{"formula": "SnC2O6", "sg": "C222, No. 21", "xc": "RPBE", "hole mass (harmonic mean over directions) [m_e]": 2.614}
{"formula": "VCuCl2F", "sg": "C2/m", "xc": "DFT-HSE06", "largest spin moment on one atom [μB]": 2.646}
{"formula": "rock-salt MgSe", "sg": "Fm-3m", "case": "-1.2% biaxial strain in the (111) plane", "xc": "PBE+D4", "volume [Å³/atom]": 20.3}
{"formula": "KNaH2Te2", "sg": "Pm, No. 6", "xc": "MACE-MPA-0+D3(BJ) (machine-learned potential)", "remark": "doubtful: it relaxed to a cell whose proportions differ from the given one's by over 8%", "formation energy [eV/atom]": -0.47}
{"formula": "InAl3P4", "sg": "R3m", "case": "+1.5% biaxial strain in the (10-10) plane, other dimensions held", "xc": "DFT-PBE", "remark": "doubtful", "mean electron effective mass [m_e]": 0.35}
{"formula": "In6P5As", "sg": "C222, No. 21", "case": "biaxial ε_∥ = -2.4%, (001) plane", "xc": "SevenNet-0 (machine-learned potential)", "energy relative to the unstrained cell [meV/atom]": 8.976, "mean in-plane stress, positive in tension [GPa]": -2.244}
{"formula": "isoferroplatinum (Pt3Fe)", "xc": "PW91", "remark": "not the ground state", "density of states within about 0.2 eV of the Fermi level [states/eV per atom]": 1.070, "mean Fermi velocity [10⁵ m/s]": 3.001, "spin polarisation near the Fermi level [%]": -37.96, "largest spin moment on one atom [μB]": 3.168, "experiment": "ordered moment 3.3 μB (for Fe)"}
{"formula": "h-BN-type MgO", "case": "-2.4% (11-20) biaxial strain, out-of-plane dimension fixed", "xc": "GW (G0W0@PBE)", "calculated smallest direct gap [eV]": 5.818, "experiment": "unstrained MgO (rock-salt, Fm-3m): band gap 7.8 eV (approximate)"}
{"formula": "Re2O4Cl5", "sg": "P1", "case": "+0.75% biaxial strain in the (001) plane", "xc": "rev-vdW-DF2", "remark": "doubtful: the cell isn't fully relaxed", "mean electron effective mass [m_e]": 4.28}
{"formula": "Nb4CN3", "sg": "Pm", "xc": "DFT (LDA)", "density of states within about 0.2 eV of the Fermi level [states/eV per atom]": 0.455}
{"formula": "tetragonal YOCl", "xc": "DFT-PBE", "mean electron effective mass [m_e]": 0.58}
{"formula": "ZrS2", "case": "sheet", "xc": "DFT-PBEsol", "electron affinity [eV]": 5.35}
{"formula": "Ca2SnGeF8", "sg": "P4mm, No. 99", "case": "under an applied pressure of 1 GPa", "xc": "rVV10", "calculated band gap [eV]": 3.67}
{"formula": "TiNiZn2", "sg": "P4/mmm", "xc": "SevenNet-0 (machine-learned potential)", "remark": "doubtful: it relaxed to a cell whose proportions differ from the given one's by over 8%", "shear modulus (Hill average) [GPa]": 32.42, "Young's modulus (Hill average) [GPa]": 90.21, "elastic constant C11 [GPa]": 153.3, "elastic constant C12 [GPa]": 118.3, "elastic constant C13 [GPa]": 139.2, "elastic constant C33 [GPa]": 166.8}
{"formula": "Rb3Fe2F7", "sg": "I4/mmm, No. 139", "xc": "PBE+U", "lattice constant a [Å]": 4.304, "lattice constant c [Å]": 22.01}
{"formula": "TaNb3VN5", "sg": "R3m", "case": "at 8 GPa", "xc": "PET-MAD-S 1.6 (machine-learned potential)", "volume [Å³/atom]": 10.1}
{"formula": "CdBe4STe4", "sg": "Imm2", "xc": "MACE-MPA-0+D3(BJ) (machine-learned potential)", "formation energy [eV/atom]": -0.41}
{"formula": "MgCdSe2", "sg": "P3m1, No. 156", "xc": "DFT-PBE", "remark": "doubtful", "mean electronic relative permittivity": 5.840, "long-wavelength refractive index (mean over directions)": 2.417}
{"formula": "InAlP2", "sg": "P3m1", "case": "on the lattice of InGaP2", "xc": "DFT-PBEsol", "remark": "doubtful", "mean electron effective mass [m_e]": 0.38}
{"formula": "Pb2ZrTiO6", "sg": "Pmm2, No. 25", "case": "[100] axis strained uniaxially by -1.5%", "xc": "DFT-PBEsol", "volume [Å³/atom]": 13.6}
{"formula": "Ge3C", "sg": "P-4m2, No. 115", "xc": "PET-OMAD-S (machine-learned potential)", "lowest optical phonon at the zone centre (negative if imaginary) [cm⁻¹]": 117.0}
{"formula": "Pb3ZrSn2O9", "sg": "Cmm2, No. 35", "xc": "DFT-PBE", "mean electron effective mass [m_e]": 0.50}
{"formula": "HgBa2CuO4", "sg": "P4/mmm, No. 123", "case": "biaxial ε_∥ = +1.5%, (001) plane", "xc": "DFT (LDA)", "volume [Å³/atom]": 17.3}
{"formula": "chalcopyrite AgAlSe2", "case": "biaxial ε_∥ = -3%, (100) plane", "xc": "DFT-PBE", "lowest optical phonon at the zone centre (negative if imaginary) [cm⁻¹]": 17.64}